Simulation summary

At the the study of doping limits (r2SCAN, against HSE06's band edges) level, HgGa$_4$As$_4$S (R3m) shows an n-type Fermi-level pinning position below the conduction band edge of -0.07 eV, a p-type Fermi level limit above E$_v$ of 0.64 eV and a max(n-type doping limit below CBM, p-type doping limit above VBM) of 0.64 eV. According to the study of doping limits (r2SCAN+rVV10, against HSE06's band edges), Pr$_2$SeS$_2$ (Pnma) has an n-type Fermi-level pinning position below the conduction band edge of -1.60 eV and a p-type Fermi level limit above E$_v$ of -0.18 eV. At the the study of doping limits (r2SCAN+rVV10, against HSE06's band edges) level, MgGeSb2 (I-42d) shows an n-type Fermi-level pinning position below the conduction band edge of 0.13 eV, a p-type Fermi level limit above E$_v$ of -0.10 eV and a doping limit (lesser of n-type and p-type) of -0.10 eV. At the the study of doping limits (r2SCAN, against HSE06's band edges) level, CsAlTe2 (C2/c) shows an n-type Fermi-level pinning position below the conduction band edge of 0.32 eV. According to the study of doping limits (r2SCAN, against HSE06's band edges), Cd$_2$TiSn$_2$O$_8$ (C2/m) has an n-type Fermi-level pinning position below the conduction band edge of 0.02 eV. According to the study of doping limits (r2SCAN+rVV10, against HSE06's band edges), Li$_8$Ge$_2$TeSe$_7$ (Pmn2$_1$) has an n-type Fermi-level pinning position below the conduction band edge of 0.65 eV, a p-type Fermi level limit above E$_v$ of 0.88 eV and a doping limit (lesser of n-type and p-type) of 0.65 eV. At the the study of doping limits (r2SCAN, against HSE06's band edges) level, NaZnAs (P4/nmm) shows an n-type Fermi-level pinning position below the conduction band edge of 0.29 eV. According to the study of doping limits (r2SCAN, against HSE06's band edges), KAgCuSbS$_4$ (I$\bar{4}$) has an n-type Fermi-level pinning position below the conduction band edge of 0.81 eV. At the the study of doping limits (r2SCAN+rVV10, against HSE06's band edges) level, ZrSn$_2$N$_4$ (Imma) shows an n-type Fermi-level pinning position below the conduction band edge of -1.14 eV. At the the study of doping limits (r2SCAN, against HSE06's band edges) level, Sm4Cd2PdPtO12 (R3) shows an n-type Fermi-level pinning position below the conduction band edge of 1.22 eV, a p-type Fermi level limit above E$_v$ of 0.76 eV and a doping limit (lesser of n-type and p-type) of 0.76 eV. According to the study of doping limits (r2SCAN+rVV10, against HSE06's band edges), Li$_4$ZnGe$_2$Te$_3$S$_4$ (Cc) has an n-type Fermi-level pinning position below the conduction band edge of 1.05 eV, a p-type Fermi level limit above E$_v$ of 0.88 eV and a doping limit (lesser of n-type and p-type) of 0.88 eV. According to the study of doping limits (r2SCAN+rVV10, against HSE06's band edges), NaLiMgGeSe$_4$ (I$\bar{4}$) has an n-type Fermi-level pinning position below the conduction band edge of 1.52 eV. According to the study of doping limits (r2SCAN, against HSE06's band edges), Mg$_6$SeS$_5$ (C2/m) has an n-type Fermi-level pinning position below the conduction band edge of 0.05 eV and a p-type Fermi level limit above E$_v$ of 0.23 eV. At the the study of doping limits (r2SCAN, against HSE06's band edges) level, CsRb$_2$SeF (Pna2$_1$) shows an n-type Fermi-level pinning position below the conduction band edge of -0.19 eV. At the the study of doping limits (r2SCAN, against HSE06's band edges) level, LaScSe3 (Pnma) shows an n-type Fermi-level pinning position below the conduction band edge of -0.03 eV. At the the study of doping limits (r2SCAN, against HSE06's band edges) level, Cu3PS4 (Pmn21) shows an n-type Fermi-level pinning position below the conduction band edge of 1.07 eV, a p-type Fermi level limit above E$_v$ of -1.14 eV and a doping limit (lesser of n-type and p-type) of -1.14 eV.